crystal  method  remark  permeation barrier from the physisorbed state [eV]
one H2 molecule on free-standing pristine monolayer 1H-WS2  HSE06-D3(BJ) on r²SCAN+rVV10 geometries  r2SCAN+rVV10 missed its lab check on the few such cases measured; assumes that the spin changes freely; the gas bonds to the opening on its way, and may stay there; the molecule splits and forms again on the way; partly strain, at r2SCAN+rVV10's lattice constant  5.22